Within r2SCAN, Tl_i in amorphous Al₂O₃ (q = +1, ensemble mean over amorphous models, lowest-energy site in each) (remark: this method missed its lab check; a learned potential made the glass) is found to have a distance from Tl to its nearest atom of 2.49 Å.